DFT results

Formula; Case; Theory; Remark; Result
gaseous SeCl(NHMe); name: chloro(methylamido)selenium; ωB97X-D3(BJ); -; "Se Hirshfeld charge 0.16 e; Cl Hirshfeld charge -0.17 e; Hirshfeld charge on the methylamido ligand 0.01 e"
gaseous SeCl(NCO); name: chloro(isocyanato)selenium; ωB97X-D3(BJ); -; "Se Hirshfeld charge 0.24 e; Cl Hirshfeld charge -0.08 e; Hirshfeld charge on the isocyanato ligand -0.17 e"
gaseous SeS2⁻; doublet, anion of: selenium disulfide; ωB97X-D3(BJ); -; "Se Hirshfeld charge -0.01 e; Hirshfeld net atomic charge on each sulfur -0.50 e; Hirshfeld ρs(Se) 0.43; Hirshfeld spin population on each S atom 0.28"
gaseous SeI2; name: selenium diiodide; ωB97X-D3(BJ); -; "Se Hirshfeld charge 0.02 e; Hirshfeld net atomic charge on each iodine -0.01 e"
gaseous Se(OH)(OiPr); name: hydroxo(isopropoxo)selenium; ωB97X-D3(BJ); -; "Se Hirshfeld charge 0.20 e; Hirshfeld charge of the hydroxo ligand -0.11 e; total Hirshfeld charge of the OCH(CH₃)₂ fragment -0.10 e"
gaseous SeMeBr; name: bromo(methyl)selenium; ωB97X-D3(BJ); -; "Se Hirshfeld charge 0.06 e; methyl ligand Hirshfeld charge q(Me) 0.03 e; Br Hirshfeld charge -0.09 e"
gaseous SeMe(iPr)⁻; doublet, in loosely held pieces, anion of: isopropyl(methyl)selenium; ωB97X-D3(BJ); the ion is at best metastable; "Se Hirshfeld charge -0.65 e; Hirshfeld ρs(Se) 0.02"
gaseous SeH(NEtMe)⁻; doublet, in loosely held pieces, anion of: (ethylmethylamido)hydridoselenium; ωB97X-D3(BJ); -; "Se Hirshfeld charge -0.76 e; Hirshfeld ρs(Se) 0.02"
gaseous SeO2Br2⁺; doublet, cation of: dibromodioxoselenium; ωB97X-D3(BJ); the ion is at best metastable; "Se Hirshfeld charge 0.66 e; Hirshfeld q_min(O) -0.20 e; most positive Hirshfeld charge on a single O atom -0.02 e; Hirshfeld q_min(Br) 0.26 e; most positive Hirshfeld charge on a single Br atom 0.29 e; Hirshfeld ρs(Se) 0.02"
gaseous Se(SiH3)Cl⁺; doublet, cation of: chloro(silyl)selenium; ωB97X-D3(BJ); -; "Se Hirshfeld charge 0.46 e; Hirshfeld charge of the silyl group 0.38 e; Cl Hirshfeld charge 0.17 e; Hirshfeld ρs(Se) 0.75; sum of Hirshfeld atomic spin populations over the silyl ligand 0.05; Hirshfeld ρs(Cl) 0.20"
gaseous SeO2Cl2⁻; doublet, anion of: dichlorodioxoselenium; ωB97X-D3(BJ); -; "Se Hirshfeld charge 0.50 e; Hirshfeld net atomic charge on each oxygen -0.40 e; Hirshfeld net atomic charge on each chlorine -0.35 e; Hirshfeld ρs(Se) 0.23; Hirshfeld spin population on each O atom 0.10; Hirshfeld spin population on each Cl atom 0.29"
gaseous SeO2⁻; doublet, anion of: selenium dioxide; ωB97X-D3(BJ); -; "Se Hirshfeld charge 0.06 e; Hirshfeld net atomic charge on each oxygen -0.53 e; Hirshfeld ρs(Se) 0.54; Hirshfeld spin population on each O atom 0.23"
gaseous SeCl2⁺; doublet, cation of: selenium dichloride; ωB97X-D3(BJ); -; "Se Hirshfeld charge 0.63 e; Hirshfeld net atomic charge on each chlorine 0.19 e; Hirshfeld ρs(Se) 0.66; Hirshfeld spin population on each Cl atom 0.17"
gaseous SeI2⁺; doublet, cation of: selenium diiodide; ωB97X-D3(BJ); -; "Se Hirshfeld charge 0.35 e; Hirshfeld net atomic charge on each iodine 0.32 e; Hirshfeld ρs(Se) 0.55; Hirshfeld spin population on each I atom 0.22"
gaseous Se(NH2)⁻; singlet, anion of: amidoselenium; ωB97X-D3(BJ); -; "Se Hirshfeld charge -0.74 e; net Hirshfeld charge on the amido (NH2) group -0.26 e"
gaseous SeH(tBu); name: (tert-butyl)hydridoselenium; ωB97X-D3(BJ); -; "Se Hirshfeld charge -0.06 e; charge from Hirshfeld population analysis on the lone H bound to the central Se 0.03 e; Hirshfeld charge of the tBu ligand 0.02 e"
gaseous SeH(NMe2); name: (dimethylamido)hydridoselenium; ωB97X-D3(BJ); -; "Se Hirshfeld charge 0.05 e; charge from Hirshfeld population analysis on the lone H bound to the central Se 0.02 e; net Hirshfeld charge on the dimethylamide ligand -0.08 e"
gaseous Se(CF3); name: (trifluoromethyl)selenium; ωB97X-D3(BJ); -; "Se Hirshfeld charge 0.07 e; sum of Hirshfeld atomic charges over the CF3 group -0.07 e; Hirshfeld ρs(Se) 0.94; trifluoromethyl ligand spin population (Hirshfeld analysis) 0.06"
gaseous SeMe(CF3)⁺; doublet, cation of: methyl(trifluoromethyl)selenium; ωB97X-D3(BJ); -; "Se Hirshfeld charge 0.57 e; methyl ligand Hirshfeld charge q(Me) 0.24 e; sum of Hirshfeld atomic charges over the CF3 group 0.19 e; Hirshfeld ρs(Se) 0.88; integrated Hirshfeld spin density on the methyl group 0.09; trifluoromethyl ligand spin population (Hirshfeld analysis) 0.04"
gaseous SeI3; name: selenium triiodide; ωB97X-D3(BJ); -; "Se Hirshfeld charge 0.14 e; Hirshfeld q_min(I) -0.09 e; most positive Hirshfeld charge on a single I atom 0.04 e; Hirshfeld ρs(Se) 0.26; minimum I atomic spin population (Hirshfeld) 0.04; most positive spin population of an individual iodine atom from Hirshfeld analysis 0.35"
gaseous Se(NH2)2; name: diamidoselenium; ωB97X-D3(BJ); -; "Se Hirshfeld charge 0.12 e; net charge of each amido ligand from Hirshfeld population analysis -0.06 e"
gaseous SeO3⁻; doublet, anion of: selenium trioxide; ωB97X-D3(BJ); -; "Se Hirshfeld charge 0.40 e; Hirshfeld net atomic charge on each oxygen -0.47 e; Hirshfeld ρs(Se) 0.34; Hirshfeld spin population on each O atom 0.22"